DFT-PBEsol predicts that a lone Cr adatom at a square-microfaceted A step on Ru(0001) (remark: the same calculation in r2SCAN+rVV10 missed its lab check on metal adatoms; functionals disagree on its spin) has an adsorption energy at the step's foot, from the free atom (negative if bound) of -4.607 eV.
r2SCAN+rVV10 predicts that ZrCl₄ on α-SiO₂(0001) (quartz) with 9.7 F/nm² (adsorbed without dissociation, 0.70/nm²) (remark: not checked against measurements) has an adsorption energy (negative if bound) of -0.49 eV.
transition-state theory with Eckart tunneling on PW6B95-D3(BJ)//ωB97X-D3(BJ) predicts that the gas-phase ligand exchange Ti(N(CH3)2)2Cl2 + Si2H6 → TiH(N(CH3)2)Cl2 + CH3N(CH3)SiH2SiH3 (remark: not checked against measurements) has a log10 of the rate constant in cm³ molecule⁻¹ s⁻¹ (100 °C, high-pressure limit) of -22.3, a log10 of the rate constant in cm³ molecule⁻¹ s⁻¹ (200 °C, high-pressure limit) of -20.9, a log10 of the rate constant in cm³ molecule⁻¹ s⁻¹ (300 °C, high-pressure limit) of -20.0 and a log10 of the rate constant in cm³ molecule⁻¹ s⁻¹ (400 °C, high-pressure limit) of -19.4.
RPBE//rev-vdW-DF2 predicts that the reaction 2 MoOCl4(g) + 2 SiH3CH3(g) → MoSi2(s) + MoO2Cl2(g) + 3 Cl2(g) + 3 H2(g) + 2 CH3(g) (remark: this method missed its lab check, putting depositions too far uphill) has an electronic reaction energy of 8.75 eV, a reaction free energy with each gas at 1 bar (200 °C) of 5.43 eV, a reaction free energy with each gas at 1 bar (300 °C) of 4.82 eV and a reaction free energy with each gas at 1 bar (400 °C) of 4.21 eV.